Simulation summary

[ωB97M(2)//PBE0-D3(BJ)] gaseous RhF2: spin-state splitting EBS-doublet − E_quartet = 49.8 kJ mol⁻¹
[ωB97M(2)//PBE0-D3(BJ)] gaseous RuHF2: spin-state splitting EBS-doublet − E_quartet = 62.3 kJ mol⁻¹
[r2SCAN-D4//PBE0-D3(BJ)] gaseous CoCl2(PMe3) (remark: a ground state's spin is unsure): spin-state splitting EBS-doublet − E_quartet = 10.0 kJ mol⁻¹
[ωB97M-V//PBE0-D3(BJ)] gaseous RuHBr2: spin-state splitting EBS-doublet − E_quartet = 57.5 kJ mol⁻¹
[ωB97M-V//PBE0-D3(BJ)] gaseous WOF: energy of the broken-symmetry doublet relative to the quartet = 41.1 kJ/mol
[r2SCAN-D4//PBE0-D3(BJ)] gaseous RuBr (remark: spin-orbit coupling is treated only roughly): spin-state splitting EBS-doublet − E_quartet = 60.4 kJ mol⁻¹
[r2SCAN-D4//PBE0-D3(BJ)] gaseous Mo(iPr-amd)3, iPr-amd: N,N'-diisopropylacetamidinato: spin-state splitting EBS-doublet − E_quartet = 83.6 kJ mol⁻¹
[ωB97M(2)//PBE0-D3(BJ)] gaseous ZrH (remark: spin-orbit coupling is treated only roughly; a ground state's spin is unsure): spin-state splitting EBS-doublet − E_quartet = 12.0 kJ mol⁻¹
[PBE0-D3(BJ)] gaseous Ti(OH) (remark: a ground state's spin is unsure): spin-state splitting EBS-doublet − E_quartet = 31.0 kJ mol⁻¹
[r2SCAN-D4//PBE0-D3(BJ)] gaseous TaH2: spin-state splitting EBS-doublet − E_quartet = 18.1 kJ mol⁻¹
[ωB97M(2)//PBE0-D3(BJ)] gaseous Co(mmp)2, mmp: 1-methoxy-2-methyl-2-propoxo (remark: a ground state's spin is unsure): spin-state splitting EBS-doublet − E_quartet = -14.0 kJ mol⁻¹
[ωB97M(2)//PBE0-D3(BJ)] gaseous WOCl: energy of the broken-symmetry doublet relative to the quartet = 51.5 kJ/mol